{"formula": "orthorhombic Ag₂SiSeTe₂", "sg": "Cmc2₁, orthorhombic", "case": "+0.8% (100) biaxial strain", "xc": "r²SCAN", "theoretical electronic band gap [eV]": 0.52}
{"formula": "B2S2O9", "sg": "C2", "case": "at 1.5 GPa", "xc": "rev-vdW-DF2", "theoretical electronic band gap [eV]": 6.72}
{"formula": "CdHgSSe", "sg": "P3m1", "case": "-2.4% biaxial strain in the (0001) plane", "xc": "PBEsol", "theoretical electronic band gap [eV]": 0.00}
{"formula": "tetragonal Sr₃Zr₂O₇", "sg": "I4/mmm, tetragonal", "xc": "PBEsol", "theoretical electronic band gap [eV]": 3.19}
{"formula": "monoclinic AuSi₄Sb₂", "sg": "C2/m, monoclinic", "case": "+1% (001) biaxial strain", "xc": "PBEsol", "theoretical electronic band gap [eV]": 0.00}
{"formula": "orthorhombic Sc₂SiO₅", "sg": "Pnma, orthorhombic", "xc": "AM05", "theoretical electronic band gap [eV]": 4.14}
{"formula": "tetragonal Pb₂Cr₃As₂O₂", "sg": "I4̄m2, tetragonal", "xc": "LDA", "theoretical electronic band gap [eV]": 0.00}
{"formula": "InMnGaCl6", "sg": "P312", "case": "spins alternating (10-11) planes", "xc": "PBEsol", "theoretical electronic band gap [eV]": 1.51}
{"formula": "orthorhombic Ga₄SeTe₅", "sg": "Imm2, orthorhombic", "xc": "PBEsol", "theoretical electronic band gap [eV]": 0.00}
{"formula": "monoclinic Zr₃Pd₂Ni₂Bi₂P₂", "sg": "Pm, monoclinic", "xc": "PBEsol+DMFT", "theoretical electronic band gap [eV]": 0.00}
{"formula": "hexagonal MgHf₅", "sg": "P6̄2m, hexagonal", "case": "with the lattice vectors of MgAg₅", "xc": "HSE12", "theoretical electronic band gap [eV]": 0.00}
{"formula": "orthorhombic TiMoPtSi₃", "sg": "Amm2, orthorhombic", "case": "-1.2% uniaxial strain parallel to [001]", "xc": "mBEEF", "theoretical electronic band gap [eV]": 0.00}
{"formula": "tetragonal LaAsO₄", "sg": "I4₁/a, tetragonal", "xc": "PBEsol", "theoretical electronic band gap [eV]": 4.11}
{"formula": "TiZr2Cu", "sg": "P4mm", "xc": "HSE06", "theoretical electronic band gap [eV]": 0.00}
{"formula": "trigonal Ca₂Al₂Te₅", "sg": "P3̄m1, trigonal", "case": "+1.6% (0001) biaxial strain", "xc": "HSE03", "theoretical electronic band gap [eV]": 0.78}
{"formula": "perovskite YScO₃", "case": "+1% uniaxial strain parallel to [100]", "xc": "DD-PBE0", "theoretical electronic band gap [eV]": 6.57, "measured": "YScO3 (amorphous): band gap = 6.0 eV (film)"}
{"formula": "monoclinic Pb₃Ti₂SnO₉", "sg": "Cm, monoclinic", "case": "-4.5% uniaxial strain parallel to [001]", "xc": "AM05", "theoretical electronic band gap [eV]": 2.27}
{"formula": "tetragonal SiGe", "sg": "P4̄m2, tetragonal", "case": "+1.5% (100) biaxial strain, out-of-plane dimension fixed", "xc": "B3LYP", "theoretical electronic band gap [eV]": 1.56, "measured": "Si0.5Ge0.5 (alloy, amorphous): optical gap = 1.43 eV (film, hydrogenated a-Si,Ge:H, about 50 at.% Ge, magnetron sputtered, Tauc plot)"}
{"formula": "cubic PbCuTiH₆", "sg": "F4̄3m, cubic", "xc": "AM05", "theoretical electronic band gap [eV]": 0.00}
{"formula": "monoclinic Sb₂Ga₂SSe₅", "sg": "Cm, monoclinic", "case": "+1.5% uniaxial strain parallel to [001]", "xc": "HSE06+D3", "theoretical electronic band gap [eV]": 0.89}
{"formula": "monoclinic Rb₂LaInO₄", "sg": "P2/m, monoclinic", "case": "with the lattice vectors of Rb₂LaYO₄", "xc": "mBEEF", "theoretical electronic band gap [eV]": 2.36}
{"formula": "hexagonal TiNi₃Si₂", "sg": "P6̄m2, hexagonal", "xc": "r²SCAN", "theoretical electronic band gap [eV]": 0.00}
{"formula": "Cu2SnS2Te", "sg": "Imm2", "xc": "mBEEF", "remark": "doubtful: so small a gap may close between the k-points", "theoretical electronic band gap [eV]": 0.08}
{"formula": "tetragonal Lu₂SnO", "sg": "P4/nmm, tetragonal", "case": "with the lattice vectors of La₂SnO", "xc": "HSE06", "theoretical electronic band gap [eV]": 0.00}